Computed values

At the GGA-PBEsol level, VBiO5 (C2/c) (+1.5% biaxial strain in the (001) plane, other dimensions held) shows a calculated lowest direct band-gap energy E_dir of 0.912 eV. At the DFT-LDA level, ordered KNa0.5Li0.5Te0.5Se0.5 (I212121) shows a cell volume per atom of 27.6 Å³ per atom. At the r²SCAN level, ordered Ga0.75Al0.25P0.75Sb0.25 (Amm2) (on the lattice of Ga3AlP3As) shows a calculated VBM–CBM gap of 0.68 eV. At the GGA-PBEsol level, Na2Ga2O2SSe (Pm) shows a min. optical phonon freq. at Γ (imag. as negative) of 71.40 cm^-1, an average electronic part of the relative permittivity of 4.073 and an orientationally averaged refractive index in the long-wavelength limit of 2.018.